Simulation summary

| crystal | space group | case | theory | remark | result |
|---|---|---|---|---|---|
| clean (101̄0)-oriented slab of wurtzite ZnO | - | reaction ZnCl2(NMe3)* + 2 H* (on O) → Zn vacancy holding 2 H + ZnCl2(NMe3)(g) at a top Zn atom (originally bonded to 3 O), periodic surface cell, 1.34 nm² in area | rev-vdW-DF2//r2SCAN+rVV10 | not checked against measurements; a state may be metastable | energy to desorb the etch product 2.70 eV |
| amorphous InGaO_x (In/Ga = 1/1) | - | Ga atom (bonded to 6 O; 3.63 Å from the defect) at interstitial H (charge +1; as a hydroxyl; nearest metals Ga at 2.3 Å, Ga at 2.3 Å, Ga at 2.5 Å, Ga at 2.9 Å and In at 3.2 Å) | r²SCAN | such values missed their lab check; a learned potential made the glass | nuclear quadrupole coupling constant C_Q of ⁷¹Ga 12.6 MHz; EFG tensor asymmetry 0.84 |
| the aqueous reaction H2O + GeH(OH)2(GeH3) → GeH4 + GeH(OH)3 | - | undissociated molecules at 1 mol/L in pure water, no explicit solvent | PBE0-D3(BJ)/SMD//B3LYP-D4 | checked against only a few measurements | Gibbs free energy of reaction at 25 °C -9.7 kJ mol⁻¹ |
| (101) surface of α-cristobalite SiO₂ with a single-silanol density of 4.9 nm⁻² | - | C atom (in C4H11OSi; bonded to 2 H, O and C) of the adsorbed product of the step O-H* + SiMe3(OEt) → O-SiMe2(OEt)* + CH4, at a coverage of 0.61/nm² | PBEsol ΔSCF on r2SCAN+rVV10 geometries | its lab check passed, but had no case like this; the product may have lower forms | binding energy Eb of the carbon 1s level with respect to the vacuum level of the surface without adsorbates (calibrated to one measured line) 292.62 eV |
| Bi-for-W substitution in a freestanding 2H-phase WS₂ monolayer | - | - | dielectric-dependent range-separated hybrid r2SCAN | - | upper end of the range of stable charges 1 e; lower end of the range of stable charges -2 e |
| GaN | - | substitutional Ge on the N site, overall spin moment 3 μB when the defect charge is +2, 2 μB when it is +1, metastable arrangement when it is +1 | DD-r2SCAN | such values missed their lab check | photoluminescence linewidth at 0 K for recombination of a valence-band hole with the defect in charge state +1 0.37 eV |
| 2H-MoSe₂ | - | F interstitial | r2SCAN+rVV10 | - | Bader charge of the F atom in charge state -1 -0.74 e |
| GaCaN | No. 129 | geometry optimized at the r²SCAN level | r2SCAN with spin–orbit coupling | - | ⟨vF⟩ 9.18 ×10⁵ m/s |